Calculated properties

CsZn₂SbBr₈ (R3̄, #148) | r2SCAN+rVV10 | calculated bandgap: 2.93 eV
La₂Pt₇Ga₁₂ (P6̄, #174) | r2SCAN (remark: metallic, and in good metals electrons carry most of the heat) | Pugh ratio (K/G): 3.03 | longitudinal wave velocity: 4.00 km s⁻¹ | vt: 1.92 km s⁻¹ | average acoustic velocity: 2.15 km s⁻¹ | Debye characteristic temperature: 247 K | lower limit of lattice thermal conductivity: 0.65 W m⁻¹ K⁻¹
CaIr₂Al₃ (Cmcm, #63) | r2SCAN | minimum iridium–aluminum bond distance d_min: 2.47 Å | minimum calcium–aluminum bond distance d_min: 3.15 Å
Sn₄SbTe₅ (I4/m, #87) | r2SCAN+rVV10 | Sn 5s PDOS per atom integrated over occupied states: 1.9 | mean energy of the filled tin 5s states measured from the Fermi level: -6.88 eV | Sn 5p PDOS per atom integrated over occupied states: 2.0 | Sb 5s PDOS per atom integrated over occupied states: 1.9 | mean energy of the filled antimony 5s states measured from the Fermi level: -9.39 eV | Sb 5p PDOS per atom integrated over occupied states: 2.9
AgBiSnTe₃ (P2₁/m, #11) | HSE06 | calculated bandgap: 0.89 eV
LiBaCoH₆ (P312, #149) | r2SCAN | volume: 11.2 Å3/atom
BaLa₅S₆ (C2/m, #12) | r2SCAN+rVV10 | bare Drude plasma energy: 4.63 eV | smallest principal value of unscreened ħω_p: 4.47 eV | lowest plasmon energy ħω_pl: 11.45 eV | negative of the ratio of the real to the imaginary part of the permittivity at 633 nm: 0.69 | solar absorptance at zero transmittance: 42 % | luminous transmittance T_lum for a 10 nm thin film: 76 %
Zr₃Co₂Pd (P4/mmm, #123) | r2SCAN | bare plasma frequency ωpl: 3.81 eV | vF,rms: 3.77 ×10⁵ m/s | bulk resistivity × electron mean free path: 13.9 ×10⁻¹⁶ Ω m² | plasma frequency along the direction where it is lowest: 2.45 eV | max. plasma freq.: 4.33 eV | ρλ product along the best axis: 10.9 ×10⁻¹⁶ Ω m²
SmPtSi (I4₁md, #109) | r2SCAN | minimum platinum–silicon bond distance d_min: 2.39 Å | minimum samarium–platinum bond distance d_min: 3.13 Å
V₄CuGaC₂ (P6̄m2, #187) | r2SCAN | imaginary dielectric function ε2 (interband only) at 0.5 eV: 66 | imaginary dielectric function ε2 (interband only) at 0.75 eV: 71 | imaginary dielectric function ε2 (interband only) at 1 eV: 38 | imaginary dielectric function ε2 (interband only) at 1.25 eV: 29 | imaginary dielectric function ε2 (interband only) at 1.5 eV: 26 | imaginary dielectric function ε2 (interband only) at 2 eV: 17
Zr₅MoRu₄ (P4/mmm, #123) | r2SCAN | absorption cross section per particle volume (C_abs/V) for a small sphere immersed in water, 400 to 700 nm: 11 μm²/μm³ | absorption cross section per particle volume (C_abs/V) for a small sphere immersed in water, 700 to 1350 nm: 4.6 μm²/μm³
BaCe₂MnS₅ (I4/mcm, #140) | r2SCAN | mean Bader basin volume V_Bader of Ba: 26.5 Å^3 | mean Bader basin volume V_Bader of Ce: 19.7 Å^3 | mean Bader basin volume V_Bader of Mn: 12.8 Å^3 | mean Bader basin volume V_Bader of S: 27.6 Å^3
BaMgAsF (P4/nmm) | r2SCAN | linear pressure coefficient of Eg: 8.5 meV/GPa | calculated volume deformation potential of the band gap aV: -0.41 eV | calculated hydrostatic deformation potential of the lowest direct gap (dE/d ln V): -0.41 eV | bulk modulus: 47.9 GPa
AgNiTe4 (P2/m) | r2SCAN+rVV10 | DOS at EF: 0.49 per eV per atom
La₄CoAl (P2₁/m, #11) | r2SCAN | bare plasma frequency ωpl: 2.26 eV | vF,rms: 2.43 ×10⁵ m/s | bulk resistivity × electron mean free path: 25.2 ×10⁻¹⁶ Ω m² | plasma frequency along the direction where it is lowest: 1.90 eV | max. plasma freq.: 2.56 eV | ρλ product along the best axis: 20.1 ×10⁻¹⁶ Ω m²
MgCuAg₁₄ (Amm2, #38) | r2SCAN | product of resistivity and electron mean free path along the least favourable axis: 13.1 ×10⁻¹⁶ Ω m²
Cs₂OsBr₂F₄ (Fmmm, #69) | r2SCAN+rVV10 | Os-site μ_spin magnitude (incl. SOC): 0.91 μB
Ti₂Rh₂Au (P4/mbm, #127) | r2SCAN | bare plasma frequency ωpl: 3.77 eV | vF,rms: 3.61 ×10⁵ m/s | bulk resistivity × electron mean free path: 13.6 ×10⁻¹⁶ Ω m² | plasma frequency along the direction where it is lowest: 3.56 eV | max. plasma freq.: 4.16 eV | ρλ product along the best axis: 11.2 ×10⁻¹⁶ Ω m²
KLuBeSe₃ (Cmcm, #63) | r2SCAN+rVV10 | formation enthalpy: -1.60 eV per atom
Sr₂YRuO₆ (Fm3̄m, #225) | r2SCAN | ΔE to next VB (same spin): 0.33 eV
Na₃CeEr₂S₆ (C2/m, #12) | r2SCAN | electron effective mass for density of states calculations: 1.7 mₑ | effective conduction band density of states (300 K): 5.5e+19 per cm³ | separation between the lowest conduction band and the next one of the same spin: 0.09 eV | hole density-of-states effective mass: 23 mₑ | effective density of states in the valence band at room temperature: 2.8e+21 per cm³ | ΔE to next VB (same spin): 2.00 eV
C₉H₁₄BrN (P2₁, #4) | r2SCAN+rVV10 | volume: 9.5 Å3/atom
Tl₂ScNb₆Cl₁₈ (R3̄, #148) | r2SCAN | magnetisation μ0M: 0.018 T
SmAuBi2 (P4/nmm) | r2SCAN+rVV10 | Sm 5d PDOS per atom integrated over occupied states: 2.3 | mean energy of the filled samarium 5d states measured from the Fermi level: -2.66 eV | Au 5d PDOS per atom integrated over occupied states: 9.7 | mean energy of the filled gold 5d states measured from the Fermi level: -4.80 eV | Bi 6s PDOS per atom integrated over occupied states: 1.8 | mean energy of the filled bismuth 6s states measured from the Fermi level: -11.15 eV
Ba2MnPt3Sb4 (P-4m2) | r2SCAN+rVV10 | magnetic moment on the manganese atom: 4.12 μB
Ba₂SeF₂ (Fddd, #70) | r2SCAN+rVV10 shifted to the HSE06 gap | photon energy at which the direct absorption coefficient reaches 1 μm⁻¹: 4.17 eV | calculated absorption edge offset above Eg: 0.53 eV | photon energy at which the direct absorption coefficient reaches 10 μm⁻¹: 4.44 eV | coefficient of direct absorption for 589 nm light: 0.00 per μm | maximum theoretical PV efficiency for a 0.5-micrometer-thick absorber (direct absorption only): 0.0 %
Ti₂V(PO₄)₃ (R3̄c, #167) | HSE06 | maximum absolute local magnetic moment on V (atomic-sphere integration): 2.33 μB | maximum absolute local magnetic moment on Ti (atomic-sphere integration): 0.35 μB
PrAu₂Al₂ (P4/nmm, #129) | r2SCAN (remark: metallic, and in good metals electrons carry most of the heat) | Pugh ratio (K/G): 2.43 | longitudinal wave velocity: 4.16 km s⁻¹ | vt: 2.15 km s⁻¹ | average acoustic velocity: 2.40 km s⁻¹ | Debye characteristic temperature: 262 K | lower limit of lattice thermal conductivity: 0.63 W m⁻¹ K⁻¹
CeYS₂F₂ (P4mm, #99) | r2SCAN | real part of the dielectric function at 633 nm: 6.3 | imaginary relative permittivity (2nk) at 633 nm: 0.18
CdIrCl6 (C2) | HSE06 | maximum absolute local magnetic moment on Ir (atomic-sphere integration): 0.59 μB
InSb2Te4 (Cmcm) | r2SCAN+rVV10 | Vzz(In): 13.1 ×10²¹ V/m² | asymmetry parameter of the electric field gradient at In: 0.11 | In quadrupolar coupling constant CQ (absolute value): 244 MHz | highest ν_NQR(In): 40.6 MHz | Vzz(Sb): 4.70 ×10²¹ V/m² | asymmetry parameter of the electric field gradient at Sb: 0.12
TbPuPBr₂ (P3m1, #156) | r2SCAN+rVV10 | Tb 5d PDOS per atom integrated over occupied states: 2.0 | Pu 6d PDOS per atom integrated over occupied states: 2.1 | Pu 5f PDOS per atom integrated over occupied states: 5.4 | mean energy of the filled plutonium 5f states measured from the Fermi level: -0.96 eV | P 3p PDOS per atom integrated over occupied states: 3.7 | mean energy of the filled phosphorus 3p states measured from the Fermi level: -2.95 eV